Calculated properties

Ti4ZrS10 [P-3m1]
functional: LDA
average DOS within approximately ±0.4 eV of the Fermi level: 0.261 states/eV per atom

SiTe2 [Pa-3], -0.8% uniaxial strain along [111]
functional: HISS
average DOS within approximately ±0.4 eV of the Fermi level: 0.432 states/eV per atom